Calculated properties

r2SCAN+rVV10 predicts that Y6AuTe3S2 [C2/m, No. 12] has an average partial charge on yttrium by Bader partitioning of 1.72 e, an average partial charge on gold by Bader partitioning of -2.58 e, an average partial charge on tellurium by Bader partitioning of -1.47 e and an average partial charge on sulfur by Bader partitioning of -1.68 e. r²SCAN predicts that HfVO4F [C2/m, No. 12] has an average partial charge on hafnium by Bader partitioning of 2.83 e, an average partial charge on vanadium by Bader partitioning of 2.32 e, an average partial charge on oxygen by Bader partitioning of -1.10 e and an average partial charge on fluorine by Bader partitioning of -0.76 e. r2SCAN+rVV10 predicts that Hg4BeSe5 [I-4, No. 82] has an average partial charge on mercury by Bader partitioning of 0.44 e, an average partial charge on beryllium by Bader partitioning of 1.63 e and an average partial charge on selenium by Bader partitioning of -0.67 e. r²SCAN predicts that Ca6Mg3In [P21/m] has an average partial charge on calcium by Bader partitioning of 1.17 e, an average partial charge on magnesium by Bader partitioning of -1.50 e and an average partial charge on indium by Bader partitioning of -2.56 e. r2SCAN+U gives NaAgPuCl6 [P-31c, No. 163] an average partial charge on sodium by Bader partitioning of 0.88 e, an average partial charge on silver by Bader partitioning of 0.70 e, an average partial charge on plutonium by Bader partitioning of 2.28 e and an average partial charge on chlorine by Bader partitioning of -0.64 e. r²SCAN gives MgNiAl4 [Pmma, No. 51] an average partial charge on magnesium by Bader partitioning of 1.53 e, an average partial charge on nickel by Bader partitioning of -4.32 e and an average partial charge on aluminum by Bader partitioning of 0.70 e. r²SCAN predicts that Sc4PdPt2Zn [R-3m, No. 166] has an average partial charge on scandium by Bader partitioning of 1.62 e, an average partial charge on palladium by Bader partitioning of -1.34 e, an average partial charge on platinum by Bader partitioning of -2.18 e and an average partial charge on zinc by Bader partitioning of -0.79 e. r2SCAN+rVV10 gives Na2BaCeCl8 [P2/m, No. 10] an average partial charge on sodium by Bader partitioning of 0.90 e, an average partial charge on barium by Bader partitioning of 1.61 e, an average partial charge on cerium by Bader partitioning of 2.24 e and an average partial charge on chlorine by Bader partitioning of -0.71 e. r²SCAN predicts that Ba5Sr7Ca [C2/m, No. 12] has an average partial charge on barium by Bader partitioning of 0.28 e, an average partial charge on strontium by Bader partitioning of -0.09 e and an average partial charge on calcium by Bader partitioning of -0.72 e. r²SCAN gives FeGe3 [P-1, No. 2] an average partial charge on iron by Bader partitioning of -0.07 e and an average partial charge on germanium by Bader partitioning of 0.02 e. r²SCAN gives Pd2RhSb [F-43m, No. 216] an average partial charge on palladium by Bader partitioning of -0.17 e, an average partial charge on rhodium by Bader partitioning of -0.25 e and an average partial charge on antimony by Bader partitioning of 0.60 e. r2SCAN+rVV10 predicts that C13H9ClFNO [Cc, No. 9] has an average partial charge on carbon by Bader partitioning of 0.18 e, an average partial charge on hydrogen by Bader partitioning of 0.13 e, an average partial charge on oxygen by Bader partitioning of -1.25 e, an average partial charge on nitrogen by Bader partitioning of -1.35 e, an average partial charge on chlorine by Bader partitioning of -0.22 e and an average partial charge on fluorine by Bader partitioning of -0.69 e. r²SCAN gives K4Pb3O8 [R-3m, No. 166] an average partial charge on potassium by Bader partitioning of 0.84 e, an average partial charge on lead by Bader partitioning of 2.01 e and an average partial charge on oxygen by Bader partitioning of -1.17 e. r2SCAN+rVV10 predicts that BaSrMgAsP [Cmc21] has an average partial charge on barium by Bader partitioning of 1.26 e, an average partial charge on strontium by Bader partitioning of 1.42 e, an average partial charge on magnesium by Bader partitioning of 1.56 e, an average partial charge on arsenic by Bader partitioning of -2.15 e and an average partial charge on phosphorus by Bader partitioning of -2.09 e. r2SCAN+rVV10 predicts that ScPSe3S [P-1, No. 2] has an average partial charge on scandium by Bader partitioning of 1.81 e, an average partial charge on phosphorus by Bader partitioning of 0.73 e, an average partial charge on selenium by Bader partitioning of -0.56 e and an average partial charge on sulfur by Bader partitioning of -0.88 e. r2SCAN+rVV10 gives Ba6AsPo2I3 [C2/m] an average partial charge on barium by Bader partitioning of 1.28 e, an average partial charge on arsenic by Bader partitioning of -1.98 e, an average partial charge on polonium by Bader partitioning of -1.45 e and an average partial charge on iodine by Bader partitioning of -0.93 e. r²SCAN predicts that IrSe2 [C2/m, No. 12] has an average partial charge on iridium by Bader partitioning of 0.22 e and an average partial charge on selenium by Bader partitioning of -0.11 e. r²SCAN predicts that Ir2Al5 [Cccm, No. 66] has an average partial charge on iridium by Bader partitioning of -4.73 e and an average partial charge on aluminum by Bader partitioning of 1.89 e. r²SCAN gives La3Sc2Ga4 [C2/m, No. 12] an average partial charge on lanthanum by Bader partitioning of 1.27 e, an average partial charge on scandium by Bader partitioning of 1.31 e and an average partial charge on gallium by Bader partitioning of -1.61 e. r2SCAN+rVV10 predicts that PaO2I [Cmcm, No. 63] has an average partial charge on protactinium by Bader partitioning of 2.89 e, an average partial charge on oxygen by Bader partitioning of -1.18 e and an average partial charge on iodine by Bader partitioning of -0.52 e. r²SCAN predicts that HfTi3Al2 [P-3m1, No. 164] has an average partial charge on hafnium by Bader partitioning of 0.44 e, an average partial charge on titanium by Bader partitioning of 0.72 e and an average partial charge on aluminum by Bader partitioning of -1.30 e. r²SCAN gives Fe8Si [I4/mmm, No. 139] an average partial charge on iron by Bader partitioning of 0.04 e and an average partial charge on silicon by Bader partitioning of -0.29 e. r²SCAN predicts that UNTe [P4/nmm, No. 129] has an average partial charge on uranium by Bader partitioning of 2.17 e, an average partial charge on nitrogen by Bader partitioning of -1.45 e and an average partial charge on tellurium by Bader partitioning of -0.72 e. r2SCAN+rVV10 gives Tl9ThTe6 [I4/m, No. 87] an average partial charge on thallium by Bader partitioning of 0.36 e, an average partial charge on thorium by Bader partitioning of 1.96 e and an average partial charge on tellurium by Bader partitioning of -0.86 e.